DFT results

At the r²SCAN level, an O atom (neighbours Ga at 1.84 Å (which has 4 O), Zn at 2.02 Å (4 O), In at 2.03 Å (4 O); 3.01 Å from the defect) at an O vacancy (charge 0; the missing O was bonded to 1 In and 2 Zn; nearest metals Zn at 1.7 Å, Zn at 1.7 Å, In at 2.5 Å, Ga at 3.6 Å and Zn at 3.6 Å) in a-InGaZnO4 cooled at a rate of 270 × 10¹² K/s (remark: such values missed their lab check; a learned potential made the glass) shows a ¹⁷O QCC (C_Q) of 5.89 MHz and an EFG asymmetry parameter η of 0.14.
At the PBE0-D3(BJ)//ωB97X-D3(BJ) level, the gas-phase ion-pair formation e⁻ + MoCl3(NCMe) → MoCl2(NCMe)⁺ (rearranged) + Cl⁻ + e⁻ (NCMe: acetonitrile) (remark: not checked against measurements) shows a thermodynamic threshold (T = 0 K) of 6.94 eV.
According to ωB97M(2)//PBE0-D3(BJ), the gas-phase reaction Ru(CO)4(N2) → Ru(CO)3(N2) + CO (remark: this method missed its lab check) has a ΔH_diss(298 K) of the bond of 118.3 kJ mol⁻¹.
At the HSE06 ΔSCF on r²SCAN+rVV10 geometries level, an O atom (in O3Ru; bonded to Ru, and to 2 Si of the surface; one of 2 alike) of reacted RuO4 (split into O2Ru (on Si) and 2 × O (on Si)) on Si(100)-(2×1):H,OH with one of each on every dimer and all OH along the same edge of the row (surface concentration Γ = 0.85 nm⁻²) (remark: not checked against measurements; other products may be lower) shows an EB(O 1s) − EB(O 1s, O bonded to Ru in RuO4 gas) of -3.42 eV.